crystal; space group; method; remark; ΔE_mix vs. I4/mmm Zr3Te2 and I4/mmm Ti3Te2 [meV per atom]
ZrTi5Te4; Cmmm; optB88-vdW; doubtful: it includes the strain energy of another functional's geometry; 16.52